According to HSE06, La4SbAs2Te (P2/m) (remark: without LO-TO splitting) has a highest zone-center phonon of 166 cm-1.